Simulation summary

When Nb2FeMn [Fm-3m] is calculated with DFT-LDA, the net magnetic moment is 0.18 μB/atom.
When HgCd5S4Se2 [P-3m1, #164] is calculated with r2SCAN+SOC, the formation energy is -0.59 eV/atom.
When Ag2InBS4 [I-4] is calculated with DFT (PBEsol), the lowest optical phonon at the zone centre (negative if imaginary) is 27.93 cm⁻¹.
We ran AM05 on intermetallic CaZnGa3 [I-4m2, #119] and found that its volume is 18.8 Å³/atom.
We ran DFT-LDA on titanium osmium germanide (TiOs2Ge) [Fm-3m, #225] and found that its density of states within about 0.2 eV of the Fermi level is 0.059 states/eV per atom.
When TaSi4GeC4 [Cm] is calculated with DFT (r2SCAN), the lowest optical phonon at the zone centre (negative if imaginary) is 102.5 cm⁻¹.
We ran DFT (r2SCAN) on Ni6SiGa [P4/mmm, #123] and found that its volume is 10.7 Å³/atom.
We ran DFT (r2SCAN) on chalcopyrite MgSiP2 [I-42d] (+1% uniaxial strain along [110]) and found that its static dielectric constant is 10.2.
We ran PET-OMat-S (machine-learned potential) on intermetallic Hf2Nb7 [C2/m, #12] and found that its bulk modulus is 143 GPa.
We ran PET-MAD-S 1.6 (machine-learned potential) on tantalum niobium carbide (TaNb5C3) [R3, #146] and found that its volume is 14.1 Å³/atom.
We ran PET-MAD-S 1.6 (machine-learned potential) on MgGa2Se4 [I-4] and found that its shear modulus (Hill average) is 22.03 GPa, its Young's modulus (Hill average) is 55.19 GPa, its elastic constant C11 is 54.65 GPa, its elastic constant C12 is 22.78 GPa, its elastic constant C13 is 31.05 GPa and its elastic constant C33 is 56.90 GPa.
We ran DFT (PBEsol) on In6NP4As [P3m1, #156] (at 0.5 gigapascals) and found that its theoretical band gap is 0.00 eV.